Computed values

formula & symmetry & system & method & remark & result \\
\hline
LaNi2SnP & P4/nmm & (100) surface, 10.6 Å film & DFT (LDA) & - & density of states within about 0.2 eV of the Fermi level 0.669 states/eV per atom \\
Ta2WMn & #51 & (001)-oriented surface, slab thickness = 8.8 Å & DFT (r2SCAN) & - & density of states within about 0.2 eV of the Fermi level 0.690 states/eV per atom \\
Ti3ZnAl2 & #123 & (110)-oriented surface, slab thickness = 7.9 Å & DFT (r2SCAN) & - & density of states within about 0.2 eV of the Fermi level 1.100 states/eV per atom \\
WIr2Al8 & #71 & (001)-oriented surface, slab thickness = 11.0 Å & HSEsol+SOC & - & density of states within about 0.2 eV of the Fermi level 0.269 states/eV per atom \\
Mg5Pd4Ni & #123 & - & HISS & doubtful & density of states within about 0.2 eV of the Fermi level 0.301 states/eV per atom \\
TiIn2 & #65 & - & DFT-PBEsol & - & density of states within about 0.2 eV of the Fermi level 0.517 states/eV per atom; shear modulus (Hill average) 45.96 GPa; Young's modulus (Hill average) 118.1 GPa; Poisson's ratio (Hill average) 0.284; longitudinal speed of sound in a polycrystal 4.429 km/s; transverse speed of sound in a polycrystal 2.431 km/s \\
Cu2Sn3 & - & (0001) film, about 13 Å thick & PBEsol+SOC & - & density of states within about 0.2 eV of the Fermi level 0.516 states/eV per atom \\
CaCu2Ge & P63/mmc & - & DFT-PBEsol & - & density of states within about 0.2 eV of the Fermi level 0.385 states/eV per atom; shear modulus (Hill average) 36.89 GPa; Young's modulus (Hill average) 93.24 GPa; elastic constant C11 171.9 GPa; elastic constant C12 65.64 GPa; elastic constant C13 19.54 GPa \\
TaNbMo2 & #123 & (110)-oriented surface, slab thickness = 6.8 Å & r2SCAN+SOC & - & density of states within about 0.2 eV of the Fermi level 1.058 states/eV per atom \\
Ca2Mg3Ag & #194 & (10-10)-oriented surface, slab thickness = 15.8 Å & DFT (r2SCAN) & - & density of states within about 0.2 eV of the Fermi level 0.696 states/eV per atom \\
ThCuPO & P4/nmm & (100) surface, 7.7 Å film & DFT-PBEsol & - & density of states within about 0.2 eV of the Fermi level 0.259 states/eV per atom \\
Hf4Rh3Zn & I4/mmm & (100) surface, 11.6 Å film & DFT (r2SCAN) & - & density of states within about 0.2 eV of the Fermi level 0.586 states/eV per atom \\
La2RhSn4 & #38 & (010)-oriented surface, slab thickness = 9.2 Å & DFT-PBEsol & - & density of states within about 0.2 eV of the Fermi level 0.559 states/eV per atom \\
Pd4AuIn & #12 & (100)-oriented surface, slab thickness = 8.4 Å & vdW-DF-C09 & - & density of states within about 0.2 eV of the Fermi level 0.658 states/eV per atom \\
Sc2NS & #194 & (11-20)-oriented surface, slab thickness = 6.6 Å & DFT (r2SCAN) & - & density of states within about 0.2 eV of the Fermi level 0.528 states/eV per atom \\
cubic Rb3Bi & #225 & (110)-oriented surface, slab thickness = 9.5 Å & AM05 & - & density of states within about 0.2 eV of the Fermi level 0.566 states/eV per atom \\
MgAuSb & #216 & (110)-oriented surface, slab thickness = 6.8 Å & r2SCAN+D3(BJ) & - & density of states within about 0.2 eV of the Fermi level 0.274 states/eV per atom \\
URuB4 & #65 & (010)-oriented surface, slab thickness = 14.0 Å & BEEF-vdW & - & density of states within about 0.2 eV of the Fermi level 1.070 states/eV per atom \\
Pt8Al & #139 & (100)-oriented surface, slab thickness = 4.1 Å & DFT (r2SCAN) & - & density of states within about 0.2 eV of the Fermi level 1.808 states/eV per atom \\
Ti2NbCN2 & #107 & (100)-oriented surface, slab thickness = 4.6 Å & r2SCAN+D3(BJ)-ATM & doubtful & density of states within about 0.2 eV of the Fermi level 0.438 states/eV per atom \\
CaLa2Ru & C2/m & (100) surface, 18.8 Å film & DFT (r2SCAN) & - & density of states within about 0.2 eV of the Fermi level 0.744 states/eV per atom \\
V2WB6 & #191 & - & TM & doubtful & density of states within about 0.2 eV of the Fermi level 0.411 states/eV per atom \\
WMoCr & - & slab cut parallel to the (100) plane, approximately 9 Å thick, indexed in the unit cell of the ordered structure & DFT (r2SCAN) & - & density of states within about 0.2 eV of the Fermi level 0.856 states/eV per atom \\
Y6RuGa2 & P-62m & - & optPBE-vdW & - & density of states within about 0.2 eV of the Fermi level 1.165 states/eV per atom \\